{"compound": "Ag3Al5", "space_group": "Cm", "system": "-1% isotropic strain within the (001) plane", "method": "optPBE-vdW", "DOS within ~0.2 eV of EF [states/eV per atom]": 0.260}
{"compound": "Cu3Ti2", "space_group": "I4/mmm", "system": "biaxially strained by +1% in the (001) plane, cell otherwise fixed", "method": "optB88-vdW", "DOS within ~0.2 eV of EF [states/eV per atom]": 0.869, "DOS spin polarization near EF [%]": -7.53, "highest spin moment of any atom [μB]": 0.311}
{"compound": "AuHf5Pt4", "space_group": "P4/mmm", "method": "LDA (VWN)", "DOS within ~0.2 eV of EF [states/eV per atom]": 0.874}
{"compound": "Au6MnZn", "space_group": "C2/m", "method": "DFT-PBEsol", "DOS within ~0.2 eV of EF [states/eV per atom]": 0.378, "DOS spin polarization near EF [%]": -23.36, "highest spin moment of any atom [μB]": 3.976}
{"compound": "rock-salt YSb", "space_group": "Fm-3m", "method": "TASK", "DOS within ~0.2 eV of EF [states/eV per atom]": 0.064}
{"compound": "Nb3S5Se", "space_group": "P3m1", "system": "using the Re3S5Se cell parameters", "method": "r2SCAN+rVV10", "DOS within ~0.2 eV of EF [states/eV per atom]": 0.864}
{"compound": "fcc Cr", "method": "DFT (LDA)", "DOS within ~0.2 eV of EF [states/eV per atom]": 1.762, "avg. Fermi velocity vF [10⁵ m/s]": 3.435, "ΔE vs. BCC [meV/atom]": 411.5}
{"compound": "Ge2Nb", "space_group": "I4/mmm", "system": "+1.5% isotropic strain within the (001) plane", "method": "DFT-HSE06", "DOS within ~0.2 eV of EF [states/eV per atom]": 0.264, "avg. Fermi velocity vF [10⁵ m/s]": 8.298, "energy relative to the unstrained structure [meV/atom]": 7.704, "average in-plane stress (tensile positive) [GPa]": 5.186}
{"compound": "N2Ti3", "space_group": "R-3c", "method": "DFT-PBEsol", "DOS within ~0.2 eV of EF [states/eV per atom]": 0.422}
{"compound": "Sc2SeSi", "space_group": "R-3m", "system": "using the Sc2SiS cell parameters", "method": "DFT-r2SCAN", "DOS within ~0.2 eV of EF [states/eV per atom]": 0.207, "avg. Fermi velocity vF [10⁵ m/s]": 5.633}
{"compound": "Sc2RuPd", "space_group": "Fm-3m", "method": "vdW-DF2", "DOS within ~0.2 eV of EF [states/eV per atom]": 0.412, "avg. Fermi velocity vF [10⁵ m/s]": 4.591}
{"compound": "LuPt7", "space_group": "Fm-3m", "method": "DFT-HSE06", "remark": "doubtful", "DOS within ~0.2 eV of EF [states/eV per atom]": 0.765}